Rh₂P₂SeS (space group P2₁) was studied in HSE03 (remark: doubtful: it includes the strain energy of another functional's geometry), where its energy of mixing ΔE_mix (reference states: RhPSe and RhPS, both in space group P213) equals 14.67 meV per atom.